Simulation summary

[r2SCAN+rVV10] film of fluorite-type NiSi₂(111) on antifluorite Li₂O(111): shortest interfacial contact distance = 1.71 Å, potential step due to the interface dipole = 3.52 eV
[r2SCAN+rVV10] R-3m RbHoSe2(0001) on R-3m RbLuSe2(0001), fit 2: interfacial work of separation = 1.23 J/m2, shortest interfacial contact distance = 3.38 Å, potential step due to the interface dipole = 0.0129 eV
[r2SCAN+rVV10] P63mc GaN(10-10) on R-3 CaSnO3(01-12): interfacial work of separation = 1.49 J/m2, shortest interfacial contact distance = 1.85 Å, potential step due to the interface dipole = 1.45 eV
[HSE06+SOC] junction between In₀.₃₇₅Ga₀.₆₂₅N and In₀.₃₇₅Al₀.₆₂₅N, coherently strained to (101̄0)-oriented In₀.₃₇₅Ga₀.₆₂₅N: band offset CBM(In₀.₃₇₅Al₀.₆₂₅N) − CBM(In₀.₃₇₅Ga₀.₆₂₅N) = 0.527 eV, calculated band gap Eg of In₀.₃₇₅Ga₀.₆₂₅N = 1.88 eV, calculated band gap Eg of In₀.₃₇₅Al₀.₆₂₅N = 2.61 eV